| compound | system | functional | remark | Cl-Ge distance at the transition state (a bond that the reaction forms) [Å] | Ge-Ge distance at the transition state (a bond that the reaction forms) [Å] | Ge-Cl distance at the transition state (a bond that the reaction breaks) [Å] | lower bound on the transition state's imaginary frequency [cm-1] |
|---|---|---|---|---|---|---|---|
| otherwise bare Ge(001)-(2×1) | reaction GeCl3* → GeCl2* + Cl* (decomposition of an adsorbed fragment; the group's Cl moves to a surface Ge atom that is two bonds from its site, and its Ge atom bonds to a surface Ge atom that is two bonds from its site) at the two atoms of one dimer (Ge-GeCl3 and Ge-Cl), 2.56 nm² cell | r2SCAN+rVV10 | other bonds change too | 2.22 | 4.07 | 3.84 | 65 |